HfZrO4 (HZO) (Pc), complex of a substitutional W impurity at the Hf site and the O self-interstitial, polar orthorhombic phase, Hf and Zr in alternate (001) planes, charge -2, spin 1, about C1 symmetry, nucleus: Zr with 8 O at 2.06 to 2.87 Å, 3.51 Å from the atom with the most spin by r²SCAN on HSE06 geometries (remark: hardly checked against measurements for such a metal; the isotropic part is numerically unsure by about 3 MHz; the isotropic part lacks core polarization; in a test radical the isotropic part was over 25% off the all-electron value) => ⁹¹Zr isotropic hyperfine coupling constant -4.59 MHz
monoclinic zirconia (P21/c), complex of a substitutional Nb impurity at the Zr site and a substitutional Y impurity at the Zr site, charge +1, spin 1/2, about C1 symmetry, nucleus: Zr with 7 O at 2.03 to 2.34 Å, 2.17 Å from the atom with the most spin by DD-PBE0 on HSE06 geometries (remark: the isotropic part is numerically unsure by about 3 MHz; the isotropic part lacks core polarization) => ⁹¹Zr isotropic hyperfine coupling constant 10.0 MHz
cubic diamond (carbon), Zr substitutional, charge -1, spin 1/2, about D2d symmetry, nucleus: Zr with 12 C at 1.93 to 2.60 Å, part of the defect and with the most spin by PBEsol on HSE06 geometries (remark: hardly checked against measurements for such a metal; much of the isotropic part may be the PAW potential's error; the isotropic part is numerically unsure by about 3 MHz; the orbital term is left out, and may be large; the isotropic part lacks core polarization) => ⁹¹Zr isotropic hyperfine coupling constant 45.6 MHz
zircon (ZrSiO4), complex of a substitutional N impurity at the O site and a substitutional N impurity at the O site, charge -1, spin 1/2, about C1 symmetry, nucleus: Zr with 7 O at 2.12 to 2.35 Å and 1 N at 2.19 Å, 4.77 Å from the atom with the most spin by PBEsol on HSE06 geometries (remark: this charge is never the stable one; the isotropic part is numerically unsure by about 3 MHz; the isotropic part lacks core polarization) => ⁹¹Zr isotropic hyperfine coupling constant -12.5 MHz
wurtzite aluminum nitride (P63mc), complex of a substitutional Si impurity at the Al site and a substitutional Zr impurity at the Al site, charge +1, spin 1/2, about C1 symmetry, nucleus: Zr with 5 N at 2.03 to 2.73 Å, part of the defect and with the most spin by DD-PBE0 on HSE06 geometries (remark: hardly checked against measurements for such a metal; much of the isotropic part may be the PAW potential's error; the isotropic part is numerically unsure by about 3 MHz; the orbital term is left out, and may be large; the isotropic part lacks core polarization) => ⁹¹Zr isotropic hyperfine coupling constant 89.9 MHz
sapphire (alumina), complex of a substitutional C impurity at the Al site and a substitutional Zr impurity at the Al site, charge -1, spin 1/2, about C1 symmetry, nucleus: Zr with 7 O at 1.91 to 2.82 Å and 1 C at 2.24 Å, part of the defect, 2.24 Å from the atom with the most spin by PBEsol on HSE06 geometries (remark: this charge is never the stable one; the isotropic part is numerically unsure by about 3 MHz; the isotropic part lacks core polarization) => ⁹¹Zr isotropic hyperfine coupling constant -10.0 MHz